Calculated properties

At the r²SCAN level, ordered Ga0.5Al0.5BN2 (R3m, no. 160) (at 20 GPa) shows a lattice constant a of 2.794 Å, a lattice constant c of 27.83 Å, a density of 4.616 g/cm³, a mean distance to the nearest neighbour of 1.633 Å, a shortest distance from Ga to its first shell of neighbours of 1.825 Å and a longest distance from Ga to its first shell of neighbours of 1.891 Å.
According to r²SCAN, Fe2Zn2Ge (P-3m1) has a magnetic moment of 0.9 μB per atom.
According to PET-OMat-S (machine-learned potential), η-manganese(II) nitride (I4/mmm, no. 139) (-2.4% uniaxial strain along [001]) has a volume of 10 Å³ per atom.
At the AM05 level, WTiGe2Si2 (F222, no. 22) shows a density of states within about 0.2 eV of the Fermi level of 0.441 states/eV per atom.
According to PBEsol, ScAsO3 (R3m) has an elastic constant C13 of 54.59 GPa, an elastic constant C33 of 93.62 GPa, an elastic constant C44 of 22.07 GPa, a Poisson's ratio (Hill average) of 0.346, a longitudinal speed of sound in a polycrystal of 5.809 km/s and a transverse speed of sound in a polycrystal of 2.815 km/s.
At the Stillinger-Weber (force field) level, HgTe (mercuric telluride) (P42/mnm, no. 136) shows a highest zone-centre vibration of the computed cell of 202.9 cm⁻¹.
At the r²SCAN level, ordered Hf0.2Zr0.8 (Immm, no. 71) (+1% biaxial strain in the (010) plane) (remark: without LO-TO splitting) shows a highest zone-center phonon of 165 cm⁻¹.
According to HISS, TlV2 (I4/mmm, no. 139) has a volume of 16 Å³ per atom.